DFT results

## rhombohedral MnVTe2 in R-3m, transition: Néel
PBE+U linear response, Monte Carlo results
Néel temperature by linear response: 126 K
measured: Mn0.5V0.5Te (alloy, NiAs type, P63/mmc): Néel temperature 205 K (neutron diffraction)

## Li4FeSb2 in P4122, transition: Néel
r²SCAN linear response, Monte Carlo results
Néel temperature by linear response: 404 K

## NiAs-type manganese selenide in P63/mmc, transition: Néel
r²SCAN linear response, Monte Carlo results
Néel temperature by linear response: 480 K
measured: MnSe (NaCl type, Fm-3m): Néel temperature 150 K (electrical measurements)